r²SCAN+U predicts that Fe3CrO6 in R32 has a highest magnetic moment on any atom of 3.91 Bohr magnetons, a magnetic polarization J of 0.00 T and a magnetic energy difference ΔE = E_other − E_FM (lowest-energy other order) of -190 meV per magnetic atom.

r²SCAN predicts that MnFeO2(OH)2 in P2_1 has a highest magnetic moment on any atom of 3.75 Bohr magnetons, a magnetic polarization J of 0.00 T and a magnetic energy difference ΔE = E_other − E_FM (lowest-energy other order) of -213 meV per magnetic atom.

r²SCAN gives Rb3Au2 in P4/mbm a highest magnetic moment on any atom of 0.04 Bohr magnetons, a magnetic polarization J of 0.02 T, an abs(P(E_F)) of 16 % and a magnetic energy difference ΔE = E_other − E_FM (lowest-energy other order) of 16 meV per magnetic atom.

r²SCAN gives MgMnNiGa in F-43m a highest magnetic moment on any atom of 3.69 Bohr magnetons, a magnetic polarization J of 0.84 T, an abs(P(E_F)) of 33 % and a magnetic energy difference ΔE = E_other − E_FM (lowest-energy other order) of 130.1 meV per magnetic atom.

r²SCAN+U gives Ba4Fe3TiO12 in Im-3 a highest magnetic moment on any atom of 3.37 Bohr magnetons, a magnetic polarization J of 0.56 T and a magnetic energy difference ΔE = E_other − E_FM (lowest-energy other order) of 27 meV per magnetic atom.

r²SCAN+U+rVV10 gives K2MnF5 in C2/c a highest magnetic moment on any atom of 3.28 Bohr magnetons, a magnetic polarization J of 0.00 T and a magnetic energy difference ΔE = E_other − E_FM (lowest-energy other order) of -27 meV per magnetic atom.

r²SCAN gives WMnFeB2 in Cmmm a highest magnetic moment on any atom of 2.63 Bohr magnetons, a magnetic polarization J of 0.00 T, an abs(P(E_F)) of 0.0 % and a magnetic energy difference ΔE = E_other − E_FM (lowest-energy other order) of -29.8 meV per magnetic atom.

r²SCAN+rVV10 predicts that VFeRuSi in F-43m has a highest magnetic moment on any atom of 1.86 Bohr magnetons, a magnetic polarization J of 0.00 T, an abs(P(E_F)) of 0.0 % and a magnetic energy difference ΔE = E_other − E_FM (lowest-energy other order) of -110 meV per magnetic atom.